Computed values

Calculations on tetragonal LaPd4Cu2 (I4/mmm) with DFT-r2SCAN yield a Pd quadrupolar coupling constant CQ (absolute value) of 170 MHz, a highest pure quadrupole resonance frequency of palladium of 50.3 MHz, an EFG Vzz (Cu) of -0.20 ×10²¹ V/m², a copper electric field gradient (EFG) asymmetry parameter of 0.01, a Cu quadrupolar coupling constant CQ (absolute value) of 1.06 MHz and a highest pure quadrupole resonance frequency of copper of 0.532 MHz.